First-principles data

r²SCAN+U run on SrBiCoRuO6 [#7] finished: 6s orbital population per Bi atom (occupied states) = 1.8, band center ε_6s − E_VBM of occupied Bi states = -8.75 eV, 6p orbital population per Bi atom (occupied states) = 1.3, band center ε_6p − E_VBM of occupied Bi states = -4.09 eV, 3d orbital population per Co atom (occupied states) = 7.1, band center ε_3d − E_VBM of occupied Co states = -3.04 eV
r2SCAN run on Cs2SrPa2O7 [#139] finished: 5p orbital population per Cs atom (occupied states) = 5.9, band center ε_5p − E_VBM of occupied Cs states = -7.47 eV, 6d orbital population per Pa atom (occupied states) = 1.7, band center ε_6d − E_VBM of occupied Pa states = -3.01 eV, 5f orbital population per Pa atom (occupied states) = 1.5, band center ε_5f − E_VBM of occupied Pa states = -1.69 eV
r2SCAN run on Ba3ScRhO6 [#167] finished: 2p orbital population per O atom (occupied states) = 5.1, band center ε_2p − E_VBM of occupied O states = -2.86 eV
r2SCAN run on Cr2GeN [Cmcm] finished: 3d orbital population per Cr atom (occupied states) = 4.8, occupied Cr 3d band center relative to the Fermi level = -2.74 eV, 4s orbital population per Ge atom (occupied states) = 1.4, occupied Ge 4s band center relative to the Fermi level = -9.31 eV, 4p orbital population per Ge atom (occupied states) = 2.8, occupied Ge 4p band center relative to the Fermi level = -4.01 eV